* Cd2Zn2S3Se (Cmm2), +3.6% uniaxial strain along [010]: PBEsol (remark: doubtful) static permittivity 10.2
* TaSi (Pnma), -0.5% uniaxial strain along [001]: OFR2 density of states within about 0.2 eV of the Fermi level 0.507 states/eV per atom, energy relative to the unstrained cell 0.447 meV/atom, uniaxial stress, positive in tension -1.782 GPa